Simulation summary

Task: estimate the WC result for the (100) surface of K2MgGeS4 (I-42m) (3.8 Å film).
Answer: conduction band minimum below the vacuum level 3.11 eV